DFT results

trigonal HfSn2S3Se3 [#156] | r2SCAN+D3(BJ) | mean electron mass 0.45 m_e
tetragonal RbNa2OCl [#127] | LDA (VWN) | mean electron mass 0.35 m_e
rhombohedral K2TlAsI6 [#146] | r2SCAN+D4 | mean electron mass 0.34 m_e
trigonal LaHfBiO6 [#149] | TASK | mean electron mass 0.84 m_e
cubic Ag3SeO4F [#215] | HISS | mean electron mass 0.41 m_e
trigonal Na2Mg2Si2O7 [#162] | TM | mean electron mass 0.42 m_e
rhombohedral ScGaCO [#166] | DFT (LDA) | mean electron mass 0.69 m_e
Cd2Be4S3Se3 [P3m1] | DFT-PBEsol | mean electron mass 0.26 m_e
triclinic CaAl2SeTe3 [#1] | HISS+SOC | mean electron mass 0.62 m_e
SrMgAsO4F [C2/c] | DFT-r2SCAN | mean electron mass 0.47 m_e
monoclinic SnTaSbO6 [#5] | DFT-r2SCAN | mean electron mass 0.46 m_e
orthorhombic lanthanum orthoantimonate [#65] | mBJ | mean electron mass 0.51 m_e
SrGa4Se7 [C2/c] | DFT-r2SCAN | mean electron mass 0.23 m_e
trigonal CsSrInBr6 [#149] | DFT-r2SCAN | mean electron mass 0.81 m_e
BaSeI [Immm] | rVV10 | mean electron mass 0.77 m_e
hexagonal KTlS2 [#187] | SCAN+rVV10 | mean electron mass 0.33 m_e